gamma-MoC [P-6m2], -0.5% uniaxial strain along [0001] by PBE (remark: without LO-TO splitting) → top zone-centre optical mode 595 cm⁻¹
HfSi4C5 [P3m1] by optB88-vdW (remark: doubtful: it includes the strain energy of another functional's geometry) → formation enthalpy -0.21 eV/atom
sodium lanthanum titanium oxide NaLaTiO4 [I4mm] by SevenNet-l3i5 (machine-learned potential) → B0 135 GPa
gallium aluminum arsenide GaAl2As3 [P3m1], -0.8% uniaxial strain parallel to [1-100] by PBEsol (remark: doubtful) → mean clamped-ion dielectric constant 10.93, isotropically averaged refractive index n(λ → ∞) 3.305
Hf4C3N [Pm-3m] by LDA → average volume per atom 11.8 Å³ per atom
MgZn2SeTe2 [P3m1] by PET-MAD-S 1.6 (machine-learned potential) (remark: without LO-TO splitting) → top zone-centre optical mode 312 cm⁻¹
ordered SnGe1.5Si0.5N4 [Cm], ε_biax = +0.5% in the (001) plane by PBEsol → average volume per atom 10.8 Å³ per atom
zinc-blende titanium(IV) carbide [F-43m] by MACE-MPA-0 (machine-learned potential) → E − E_rocksalt 670.7 meV/atom
Si4Ge3C [Pm] by PBEsol → average DOS within approximately ±0.2 eV of the Fermi level 0.149 states/eV per atom
HfTaTi2O8 [Pmmm], -0.5% biaxial strain in the (001) plane by PBEsol → magnetic moment 0.05 μB per atom
ordered NiGe0.25Si0.75 [P2_1] by SCAN → average DOS within approximately ±0.4 eV of the Fermi level 0.280 states/eV per atom
ordered TiTe1.5S0.5, sheet, in-plane strain: +3%, biaxial by PBEsol → avg. NN distance rNN 2.593 Å, thickness between the outermost atoms 3.719 Å, shortest S nearest-neighbour distance 2.403 Å, longest S bond length in the first coordination shell 2.409 Å
K4Ag2AsBi [Amm2], +3% biaxial (001) strain at constant perpendicular cell length by PBEsol (remark: doubtful) → static dielectric constant κ 14.2
Mg-Ag compound MgAg [Pm-3m], at the lattice parameters of YAg by PBEsol (remark: doubtful) → transverse acoustic velocity vT in polycrystalline form 1.582 km/s
PdCo3GeSi3 [R3], ε_biax = +2% in the (0001) plane by PET-MAD-S 1.6 (machine-learned potential) → energy relative to the unstrained structure 6.517 meV/atom, average in-plane stress (tensile positive) 4.399 GPa
ordered Pb3P0.5As1.5 [R-3m], ε_biax = +1.5% in the (0001) plane by LAK (remark: doubtful: the k-mesh, or the interpolation on it, may be too coarse) → DOS at the Fermi level 0.091 states/eV per atom